First-principles data

1. gallium zinc oxide (amorphous, 2 Ga per 1 Zn), O atom (bonded to 2 Ga and 1 Zn; 2.76 Å from the defect) at an O vacancy (charge +2; the missing O was bonded to 2 Ga and 1 Zn; nearest metals Zn at 2.6 Å, Ga at 2.9 Å, Ga at 3.0 Å, Ga at 3.1 Å and Ga at 3.2 Å): LAK on r2SCAN geometries (remark: such values missed their lab check; a learned potential made the glass) ¹⁷O NMR quadrupolar coupling parameter C_Q -6.06 MHz
2. the gas-phase reaction Al(C2H5)2(EtCp) → Al(cyclo[C(CH2)CHCHCHCH])(C2H5)2 + CH3: a collision-limit estimate on r2SCAN-D4//PBE0-D3(BJ) with Lindemann falloff (remark: not checked against measurements) upper bound on the rate constant as log10(k/s⁻¹), 300 °C, 100 Pa N<sub>2</sub> -6.2
3. Si, Si<sub>i</sub> defect, charge -1, spin 1/2, about C2v symmetry, nucleus: Si with 4 Si at 2.35 to 2.37 Å, 2.95 Å from the atom with the most spin, mean of 4 alike: PBEsol on HSE06 geometries (remark: probably depends on the cell's size; sensitive to the k-mesh) net unpaired spin inside the atomic Voronoi polyhedron 0.025 electrons
4. gas-phase reaction B(iPr)3 → B(iPr)2 + iPr: ωB97M(2)//PBE0-D3(BJ) (remark: not checked against measurements) bond dissociation enthalpy (BDE) at 298 K 406.9 kJ/mol
5. hydrogenated amorphous carbon (a-C:H) with 36% H (modelled as C96H54), one H2O molecule, at one cell's bottleneck, in a ring of 17 C atoms, centred 1.56 Å from the nearest atom of the undisturbed glass, closest contact O to H 1.92 Å: transition-state theory on r2SCAN+rVV10 (remark: not checked against measurements; the glass is a bond-switching model; for the intact gas, which may also react with the glass; uncertain by an order of magnitude or more; a real film may be far more permeable) log10 permeability coefficient (mol m⁻¹ s⁻¹ Pa⁻¹) for that cell at 200 °C, dilute gas -27.5, log10 permeability coefficient (mol m⁻¹ s⁻¹ Pa⁻¹) for that cell at 400 °C, dilute gas -23.9
6. amorphous SiO2 on amorphous InGaZnO4, O atom (bonded to 1 Zn at 1.95 Å and 2 In at 2.01 to 2.08 Å; 5.7 Å into the amorphous InGaZnO4 from the interface) in a stack: HSE06 hybrid DFT (remark: one small model of the interface) O IAO charge (ground state) -0.98 e
7. amorphous form of Ga<sub>2</sub>O<sub>3</sub>, O atom (bonded to 3 Ga; 2.70 Å from the defect) at an O vacancy holding two H (charge 0; as two H on metals; the missing O was bonded to 4 Ga; nearest metals Ga at 1.8 Å, Ga at 2.1 Å, Ga at 2.2 Å, Ga at 2.3 Å and Ga at 3.2 Å): r2SCAN meta-GGA (remark: not checked against measurements; a learned potential made the glass; with the core hole its sign may differ) O 1s binding energy shift in the initial-state approximation, relative to the O mean in the pristine film 0.22 eV, initial-state O 1s core-level binding energy shift relative to the same atom in the defect-free structure -0.20 eV
8. unsupported 6-cation-layer (001) slab cleaved from ferroelectric o-Hf<sub>0.5</sub>Zr<sub>0.5</sub>O<sub>2</sub> (Pca21), P<sub>s</sub> along c, interleaved Hf and Zr atomic layers, each surface carrying 2 H<sub>2</sub>O and the positive one donating 1 H⁺ to the negative one, counts per 26 Å² cell: r2SCAN+rVV10 (remark: not checked against measurements) (d_1,2 − d<sub>bulk</sub>)/d<sub>bulk</sub> for cation planes numbered from the +P face -0.3 %, (d_2,3 − d<sub>bulk</sub>)/d<sub>bulk</sub> for cation planes numbered from the +P face -0.6 %, (d_3,4 − d<sub>bulk</sub>)/d<sub>bulk</sub> for cation planes numbered from the +P face -0.3 %, (d_4,5 − d<sub>bulk</sub>)/d<sub>bulk</sub> for cation planes numbered from the +P face 0.1 %, (d_5,6 − d<sub>bulk</sub>)/d<sub>bulk</sub> for cation planes numbered from the +P face -0.6 %
9. metathesis reaction MoO<sub>2</sub>Cl<sub>2</sub> + Al(CH<sub>3</sub>)<sub>3</sub> → MoO<sub>2</sub>(CH<sub>3</sub>)Cl + Al(CH<sub>3</sub>)<sub>2</sub>Cl in the gas phase: CCSD(T)//ωB97X-D3(BJ) (remark: not checked against measurements; its basis overbinds saddles with such heavy atoms, so the barrier is probably too low) singlet TS enthalpy relative to isolated reactants (T = 298 K) -33.5 kJ/mol
10. ordered In<sub>0.75</sub>Al<sub>0.25</sub>As [P-43m, cubic], Ta<sub>In</sub> defect, ordered structure, atoms exchanged with the bulk elements: rev-vdW-DF2 with HSE06 band edges (remark: not checked against measurements) formation energy with the Fermi level at midgap 1.67 eV, q minimizing the formation energy E<sub>f</sub>(q) at E<sub>F</sub> = E<sub>g</sub>/2 above the VBM 2 e
11. encounter complex of RhCl(CO)<sub>2</sub> and SiCl<sub>2</sub> preceding the gas-phase insertion that yields Rh(SiCl<sub>3</sub>)(CO)<sub>2</sub>, singlet spin state: PW6B95-D3(BJ)//ωB97X-D3(BJ) (remark: not checked against measurements) H(298 K) − ΣH(free reactants, 298 K) -143.1 kJ/mol
12. amorphous InGaZnO4 of low density (5.53 g/cm³), In atom (bonded to 6 O; to 5 O without the defect; 3.19 Å from the defect) at an O vacancy holding one H (charge +1; as H on metal; the missing O was bonded to 2 In and 1 Zn; nearest metals In at 1.9 Å, In at 2.0 Å, In at 3.2 Å, Zn at 3.4 Å and In at 3.4 Å): LAK on r2SCAN geometries (remark: such values missed their lab check, which had only other elements; a learned potential made the glass; includes a lasting rearrangement of the glass) ¹¹⁵In NMR quadrupolar coupling parameter C_Q -391 MHz
13. gas-phase reaction PCl2(NCO) → PCl2 + NCO: a collision-limit estimate on r2SCAN-D4//PBE0-D3(BJ) (remark: not checked against measurements) log10 of the upper limit to the high-pressure-limit rate constant (s⁻¹) at 200 °C -18.5, log10 of the upper limit to the high-pressure-limit rate constant (s⁻¹) at 300 °C -12.1, log10 of the upper limit to the high-pressure-limit rate constant (s⁻¹) at 400 °C -7.6
14. alpha-Al2O3 [R-3c], vanadium (V, which isn't a vacancy) on Al's site, charge +2: r2SCAN meta-GGA (remark: such values missed their lab check, which had only other elements) Al 2p binding energy shift relative to defect-free bulk in the initial-state approximation (single atom 2.7 Å from the defect centre) 0.86 eV, initial-state E<sub>B</sub>(defective) − E<sub>B</sub>(pristine) for Al 2p, averaged over 3 atoms 2.9 Å from the defect center 0.92 eV, initial-state E<sub>B</sub>(defective) − E<sub>B</sub>(pristine) for Al 2p, averaged over 2 atoms 3.3 Å from the defect center 0.85 eV
15. free-standing (10-11) film of 4 cation layers cut from hexagonal (P-3m1) La2O3, indexed with a = 3.9 Å, b = 3.9 Å, c = 6.1 Å, no adsorbates: one-shot HSE06 on r2SCAN+rVV10 orbitals and geometries (remark: not checked against measurements) surface energy (mean of both faces) 1.21 J/m2, energy relative to the bulk hexagonal (P-3m1) phase 516.2 meV per cation
16. amorphous Ir80P20, melt-quenched: DFT (PBEsol) (remark: a learned potential made the glass) minimum P–P interatomic distance 2.72 Å, shortest P–Ir nearest-neighbor distance 2.21 Å, minimum Ir–Ir interatomic distance 2.47 Å
17. reaction MoBr<sub>4</sub>(g) + 2 Si<sub>2</sub>H<sub>6</sub>(g) → MoSi<sub>2</sub>(s) + 2 SiBr<sub>2</sub>(g) + 6 H<sub>2</sub>(g): ωB97M-V with measured sublimation enthalpies and rev-vdW-DF2's formation energy of the solid (remark: this method missed its lab check) reaction enthalpy ΔH at T = 298 K -2.60 eV
18. ZrN/Al<sub>0.75</sub>Sc<sub>0.25</sub>N/ZrN stack in short circuit ((0001)-oriented wurtzite film, N-terminated (111) electrodes), 8 cation planes across the film, ordered cation sublattice with zigzag chains of the minority species, film's in-plane lattice imposed on NaCl-type ZrN, no domain walls: PBEsol on r2SCAN+rVV10 geometries (remark: not checked against measurements; an electrode reconstructed; an interface reacted) internal electric field along the film normal (positive along the polarization) -2.8 MV/cm
19. acid dissociation [Hf(HPO<sub>4</sub>)(OH)<sub>2</sub>(H<sub>2</sub>O)<sub>3</sub>] ⇌ [Hf(HPO<sub>4</sub>)(OH)<sub>3</sub>(H<sub>2</sub>O)<sub>2</sub>]⁻ + H⁺ in water, ligand, in any protonation state: phosphate: ωB97M-V/SMD//B3LYP-D4 with 12 explicit outer waters (remark: this method missed its lab check; the method's mean absolute error on like measurements is 1.6 log units) dissociation constant (pKa, 25 °C) 4.0, standard Gibbs free energy change for the reaction at 25 °C 22.7 kJ/mol
20. the reaction NHNH* → NHN* + H* on W(110): optB88-vdW//rev-vdW-DF2 (remark: the same calculation in rev-vdW-DF2 missed its lab check) forward barrier E<sub>a</sub>,fwd, referenced to the adsorbed reactant 1.23 eV, transition-state energy referenced to the vapor-phase reactant -2.58 eV
21. surface reaction BHI_ads → BI_ads + H_ads on single-crystal Mo(321): rev-vdW-DF2 (remark: a lower path, on which other bonds change too, may exist; further bonds break past the saddle) length of the breaking B-H bond in the transition state 1.94 Å, imaginary frequency of the transition state (magnitude, rigid slab) 854 cm-1, q<sub>ads</sub>(TS), net Bader charge -0.87 e, ZPVE correction to the forward barrier height -0.09 eV
22. GaN, Rh<sub>Ga</sub> defect, net spin moment: 2 μB for charge 0, 3 μB for charge -1: r2SCAN meta-GGA (remark: this method missed its lab check) ε(0/-) − E<sub>v</sub> 1.65 eV, E<sub>c</sub> − ε(0/-) 0.72 eV
23. InN, Ga<sub>In</sub> defect, defect charge q = 0, n<sub>def</sub> = 1 × 10^20 cm^-3, T = 300 K, RTA solution: r2SCAN + T-matrix and Boltzmann transport (remark: this method missed its lab check) phonon frequency f_50 at 50% of the accumulated κ<sub>ph</sub> 1.8 THz, MFP at the 50% point of the phonon thermal conductivity accumulation function 380 nm
24. perovskite (SrTiO<sub>3</sub>)_8 cell with 1 Sr missing and W occupying 1 of the Ti positions, lowest arrangement found, stress-free, space group R3, pseudocubic axes a ≤ b ≤ c, single domain at 0 K and fixed strain: DFT (PBEsol) (remark: the same calculation in r2SCAN+rVV10 missed its lab check; the cell is polar, so this may be a frozen ferroelectric's response; omits the quantum motion that keeps real SrTiO3 non-polar) smallest principal component of the static permittivity tensor 89.4, middle eigenvalue of the static dielectric tensor 131, highest principal value of the static permittivity tensor 131
25. amorphous sp²-BN, reaction B-N + H2 → B-H + H-N of one molecule with one B-N bond, at the product geometry, for one 1.46 Å bond chosen as representative, which had 3 N around the attacked B and 3 B around the leaving N, at 119° and 129° to the bond: r2SCAN+rVV10 (remark: the glass is a bond-switching model; the attacked bond doesn't fully break) net Bader charge of the boron atom under attack 2.17 e, Bader charge on the leaving N atom -1.98 e, Bader charge q of the attacking H from the incoming molecule -0.64 e, net Bader charge on the transferring H 0.47 e
26. wurtzite BeO [P6<sub>3</sub>mc, hexagonal], H<sub>i</sub> defect, -1 charge state, excluding phonon scattering by free carriers, isotropic average: HSE06 (partly with r2SCAN force constants) + T-matrix and Boltzmann transport (remark: the same calculation in r2SCAN missed its lab check on dopants that give free carriers; the defect's scattering is probably a little low) critical defect concentration for a 10% drop in κ<sub>L</sub> at 300 K 9.6e+18 cm⁻³, critical defect concentration for a 50% drop in κ<sub>L</sub> at 300 K 1.3e+20 cm⁻³
27. CH/RuSi(110), CsCl-type, Ru/Si-terminated surface, supercell area of 0.97 nm²: RPBE//rev-vdW-DF2 (remark: not checked against measurements) average formation energy per adsorbed species at 1.0 per square nanometre, relative to CH<sub>4</sub> and H<sub>2</sub> in the gas phase 2.04 eV, average formation energy per adsorbed species at 4.1 per square nanometre, relative to CH<sub>4</sub> and H<sub>2</sub> in the gas phase 1.90 eV, average formation energy per adsorbed species at 6.2 per square nanometre, relative to CH<sub>4</sub> and H<sub>2</sub> in the gas phase 1.90 eV, average formation energy per adsorbed species at 8.2 per square nanometre, relative to CH<sub>4</sub> and H<sub>2</sub> in the gas phase 1.99 eV, average formation energy per adsorbed species at 9.3 per square nanometre, relative to CH<sub>4</sub> and H<sub>2</sub> in the gas phase 2.06 eV, average formation energy per adsorbed species at 10.3 per square nanometre, relative to CH<sub>4</sub> and H<sub>2</sub> in the gas phase 2.12 eV
28. titanium-doped tetragonal-phase HfO<sub>2</sub> (P42/nmc), doping level 6.25% of cation sites, +3% biaxial strain relative to the polar phase's (111) plane, lowest-energy orientation for this phase, one Hf<sub>30</sub>Ti<sub>2</sub>O<sub>64</sub> SQS cell: HSE06 on r2SCAN+rVV10 geometries (remark: not checked against measurements; the tetragonal cell is distorted, and is tetragonal only on average) computed energy gap (counting any defect levels) 4.95 eV
29. S grain-boundary diffusion in the Σ = 11 (113)[1-10] symmetric tilt GB of FCC Rh: RPBE (remark: the same calculation in r2SCAN missed its lab check) diffusion barrier of the S_RhV_Rh pair along [1-10] 1.13 eV, diffusion barrier of the S_RhV_Rh pair along [33-2] 1.50 eV, energy barrier for S interstitial or interstitialcy migration along [1-10] 1.72 eV, energy barrier for S interstitial or interstitialcy migration along [33-2] 2.00 eV
30. gas-phase dissociation SnMe3(NH2) → SnMe2(NH2) + CH3: PBE0-D3(BJ)//ωB97X-D3(BJ) (remark: not checked against measurements) bond strength (BDE, 0 K) 2.76 eV
31. β-Si<sub>3</sub>N<sub>4</sub>, Ta<sub>i</sub> defect, charge +3, spin 1, about S6 symmetry, nucleus: Ta with 6 N at 2.34 Å, part of the defect and with the most spin: PBEsol on HSE06 geometries (remark: transition-metal guests' couplings missed their lab check; the orbital term is left out, and may be large; the isotropic part lacks core polarization) ¹⁸¹Ta anisotropic hyperfine parameter b (A∥ = a + 2b) -0.33 MHz
32. V_N defect in the interface region of Si<sub>3</sub>N<sub>4</sub> on Si(001), layer: amorphous Si<sub>3</sub>N<sub>4</sub>, distance from interface 2: 0.2 Å, bonded atoms: 3 Si: r2SCAN meta-GGA (remark: one site in one model; shallow levels aren't counted; a nearby site is lower; a lower state of another sort isn't counted) energetically favored charge state with E<sub>F</sub> at the VBM of silicon 1 e, equilibrium charge state at E<sub>F</sub> = E<sub>C</sub> in Si -1 e